Simulation summary

Formula & Symmetry & Method & Remark & net spin moment [μB per atom] \\
\hline
NiAs-type TiSe & P63/mmc & DFT (PBE) & - & 0.00 \\
cubic perovskite SrZrO$_3$ & - & DFT (r2SCAN) & - & 0.00 \\
stolzite (PbWO$_4$) & - & r²SCAN+rVV10 & - & 0.00 \\
KV$_2$S$_4$ & P2/m & r²SCAN+rVV10 & the magnetic order is undecided & 0.43 \\
La$_3$Y$_4$Th$_4$ & I4/mmm & DFT (PBEsol) & - & 0.00 \\
LiCaLaP$_2$ & Cmc2$_1$ & DFT (r2SCAN) & - & 0.00 \\
Bi(SO$_4$)F & C222$_1$ & hybrid DFT (HSE06) & - & 0.00 \\
Sr(OH)$_2$·2H$_2$O & C2 & r²SCAN+rVV10 & - & 0.00 \\
Ca$_3$Nd$_2$Zn$_7$ & Pbcm & DFT (r2SCAN) & 4f moments left out & 0.00 \\
Y$_4$Cu$_7$Be$_2$Si$_7$ & P4mm & DFT (PBE) & - & 0.00 \\
Li$_4$CaMgO$_4$ & P-3m1 & DFT (r2SCAN) & - & 0.00 \\
CaU$_3$N$_6$ & P-3m1 & DFT (r2SCAN) & the magnetic order is undecided & 0.20 \\
RbMnZrF$_6$ & F-43m & r²SCAN+U & - & 0.00 \\
BaHgSe2 & C2/m & r²SCAN+rVV10 & - & 0.00 \\
NiInCl$_3$ & Pm-3m & r²SCAN+U+rVV10 & - & 0.00 \\
EuGa2H8 & I-4 & hybrid DFT (HSE06) & - & 0.64 \\
FeRe$_2$O$_8$ & R-3 & r²SCAN+U & the magnetic order is undecided & 0.00 \\
Ra2AcBiO6 & C2/m & DFT (r2SCAN) & - & 0.00 \\
MgMnV$_2$O$_6$ & P1 & DFT (r2SCAN) & - & 0.70 \\
Sc$_2$IrO$_6$ & P-31m & DFT (r2SCAN) & - & 0.00 \\
Li3PS4 & I-42m & DFT (r2SCAN) & - & 0.00 \\
CsMnF$_4$ & P4/mbm & r²SCAN+rVV10 & the magnetic order is undecided & 0.67 \\
Ho5Tl3 & C2/m & DFT (r2SCAN) & 4f moments left out & 0.00 \\
KCuSc2Se4 & Cmcm & r²SCAN+rVV10 & - & 0.00 \\
LaPd3B2 & P6/mmm & DFT (r2SCAN) & the magnetic order is undecided & 0.06 \\
NaLaSe2 & R-3m & r²SCAN+rVV10 & - & 0.00 \\
shandite-type Ni3Sn2S2 & R-3m & r²SCAN+rVV10 & - & 0.00 \\
NiPt5Cu4 & P42 & DFT (PBE) & - & 0.11 \\
hexagonal Hg$_{3}$ScTh$_{6}$ & P6$_{3}$mc & DFT (r2SCAN) & - & 0.00 \\
NaPrTe$_2$ & R-3m & DFT (PBE) & 4f moments left out & 0.00 \\
Li$_2$YInO$_4$ & I-4m2 & DFT (r2SCAN) & - & 0.00 \\
ordered RbBr$_{0.5}$Cl$_{0.5}$ & R-3m & DFT (PBE) & - & 0.00 \\